Computed values

When BiIn$_4$Te$_3$ (bismuth indium telluride) [I4/mmm, No. 139] is calculated with r²SCAN+rVV10, the heat of formation is -0.31 eV atom⁻¹.

We ran r2SCAN on the (10-10) surface of Ti5Si3B [P63/mcm] and found that its surface energy γ is 2.08 J/m2.